* FeCrOs2Sb6As2 (Cm): DFT (PBE) (remark: doubtful) formation energy 0.07 eV/atom